Computed values

Crystal, Space group, Method, Volume [Å^3/atom]
RhCo, R-3m, PET-OMat-S (machine-learned potential), 12.7